DFT results

clean (100)-oriented TiN surface, reaction MoOF4 → MoOF3* + F* at a full inhibitor layer of acetic acid (bound by AcOH → C2H3O2* + ½ H2; 5.6 per nm²), less one molecule per cell,, slab cell with a surface area of 1.78 nm² by optB88-vdW//r2SCAN+rVV10 (remark: not checked against measurements) -> transition-state energy referenced to the reactants at infinite separation -2.50 eV, activation barrier relative to the adsorbed state 0.63 eV, ETS(inhibited) − ETS(uninhibited), each at its best site 1.05 eV, energy of the adsorbed products relative to the separated reactants -2.57 eV
RuAl(110) (clean surface), surface Al atom (bonded to 6 Ru and 3 Al, and to In of the adsorbate; 0.2 Å below the adsorbate-free surface's top heavy atom) beside intact adsorbed InMe3, adsorption density 1.00 nm⁻² by PBEsol ΔSCF on r2SCAN+rVV10 geometries (remark: its lab check passed, but had no case like this; at best metastable, as a reacted form is lower) -> ΔEB(Al 2p3/2) relative to the substrate line -0.02 eV
rupture of the Si–O linkage of Si(OSiH3)3-OH (a molecular model of SiO2) on attack by HF together with CH3COOH in water, 3 extra explicit H2O, [preassociated etchant] = 1 M, associative mechanism by PBE0-D3(BJ)/SMD//B3LYP-D4 (remark: this method missed its lab check) -> ΔG‡(25 °C, largest rise from reactants or any earlier minimum) 57.1 kJ mol⁻¹, log₁₀(k_TST/s⁻¹) per bond (25 °C, [preassociated etchant] = 1 M) 2.8
reaction Rh(chd)* + O* → Rh(cyclo[CH2CHCHCHCHCH])* + OH* on Rh(111), chd: 1,3-cyclohexadiene by harmonic transition-state theory on rev-vdW-DF2 (remark: this method missed its lab check on barriers) -> log10 of the site-normalized forward rate constant in s⁻¹ at unit coverages, 200 °C 3.9, log10 of the site-normalized forward rate constant in s⁻¹ at unit coverages, 300 °C 5.5, log10 of the site-normalized forward rate constant in s⁻¹ at unit coverages, 400 °C 6.6, log10(k_rev/s⁻¹) at 300 °C, per site at unit coverages 4.1
clean Cu(111) surface, reaction C4H4N* + H2 → pyrrole + H* at a full inhibitor layer of pyrrole (bound by pyrrole → C4H4N* + ½ H2; 4.0 per nm²), at a gas pressure of 10 Pa, in a 1.48 nm² simulation cell by transition-state theory on rev-vdW-DF2//r2SCAN+rVV10 (remark: r2SCAN+rVV10 missed its lab check on layers' densities and losses; the loss may only thin the layer) -> log₁₀ of the net reaction rate per surface site (s⁻¹) at 150 °C, side reactions ignored -7.1, log₁₀ of the net reaction rate per surface site (s⁻¹) at 250 °C, side reactions ignored -5.2, log₁₀ of the net reaction rate per surface site (s⁻¹) at 350 °C, side reactions ignored -3.9, log₁₀ of the net reaction rate per surface site (s⁻¹) at 450 °C, side reactions ignored -3.0
symmetric [1-100] tilt GB on the (11-22) plane in hcp Zr by r2SCAN meta-GGA (remark: not checked against measurements; r2SCAN puts another bulk phase lower; a lower structure may exist; the work of separation may be too high; the boundary is a wide layer) -> work of separation into two free surfaces 3.52 J/m2
gaseous TaCl2(OEt), name: dichloro(ethoxo)tantalum by r2SCAN-D4//ωB97X-D3(BJ) -> singlet–triplet splitting ΔEST (triplet minus singlet, no ZPE) 0.09 eV
Al [#225], interstitial N diffusion by r2SCAN+rVV10 on rescaled r2SCAN geometries (remark: the same calculation in r2SCAN missed its lab check on diffusivities) -> migration energy for three-dimensional diffusion excluding zero-point energy 1.06 eV, 3D diffusion barrier with r2SCAN zero-point correction 1.02 eV
isolated system of one neutral lithium atom and one neutral chromium atom, lowest-energy electronic solution found, vs. two non-interacting atoms by scalar-relativistic r2SCAN (remark: not checked against measurements) -> pair potential V(r) at r = 1.3 Å 5.940 eV, pair potential V(r) at r = 1.4 Å 4.198 eV, pair potential V(r) at r = 1.5 Å 2.957 eV, pair potential V(r) at r = 1.6 Å 2.030 eV, pair potential V(r) at r = 1.8 Å 0.767 eV, pair potential V(r) at r = 2 Å 0.015 eV
the gas-phase dissociation SiH2(NEtMe) → SiH(NEtMe) + H by r2SCAN-D4//ωB97X-D3(BJ) (remark: not checked against measurements) -> dissociation energy at 0 K 2.36 eV
Pt_6 adsorbed on pristine β-Mo2N(001), best structure from the search, no reaction with the substrate by r2SCAN+rVV10 (remark: this method missed its lab check; rests on an intact structure that is metastable against reacting with the surface; the slab's magnetism may be an artefact) -> ΔE of fission into supported clusters of size 3 and 3 1.46 eV
amorphous Si:H at 10 at.% H concentration (cell composition H12Si108), reaction Si-Si + NH3 → Si-NH2 + H-Si of one molecule with one Si-Si bond, attack on Si bonded to 4 Si at one representative 2.33 Å bond, displacing Si bonded to 4 Si at 98°, 99° and 102° to the breaking bond by r2SCAN+rVV10 (remark: a learned potential made the glass; other bonds change too; some cells of the glass have a lower form) -> ΔZPE‡ relative to the separated gas molecule and glass host -0.08 eV, zero-point vibrational energy correction to the reaction energy (isolated molecule and bare glass as reactants) 0.00 eV
thermal ALD of Ru on Ru(0001) using RuF5 and CH3OH, doses: 10 Pa for 2 s then 100 Pa for 10 s, with 5 s purges by a mean-field microkinetic model on RPBE//rev-vdW-DF2 (worse than guessing on published processes) (remark: this model missed its lab check; etching; that may be false, as this functional puts deposition too far uphill; etching may be this functional's error) -> net growth per cycle (GPC) of Ru at 400 °C -0.27 atoms/nm²
w-GaN:B with B at 4.17% of cation sites, (0001)-oriented film at -2% biaxial strain, single Ga46B2N48 special quasirandom structure by r2SCAN+rVV10 (remark: not checked against measurements) -> lattice constant a 3.088 angstrom, c 5.184 angstrom
gaseous MeNH2, name: methylamine by ωB97M-V//ωB97X-D3(BJ) -> cation energy change on optimisation from the neutral molecule's geometry -0.68 eV
amorphous Al2O3 (7.2 F nm⁻²), reaction AlH2* + F* → Al vacancy + AlH2F(g) at a top Al atom (originally bonded to 2 O and 2 F), A = 1.11 nm² per surface cell by r2SCAN+rVV10 (remark: not checked against measurements; a state may be metastable; one patch of a glass that a learned potential made; the surface is metastable, as it has a lower form) -> energy change on desorption of the etch product 2.75 eV